DFT results

| Formula | Space group | Case | Functional | Volume [Å³/atom] |
|---|---|---|---|---|
| RbMgBiCl6 | P312 | at 3 GPa | PBEsol | 27 |
| Ni₃PtS₆ | R3 | - | PBEsol | 15 |
| AlO₆ScZn₃ | R3m | - | HSE06 | 11 |
| Al₂Ru | I4/mmm | uniaxial strain ∥ [001]: -0.5% | HSE06 | 14 |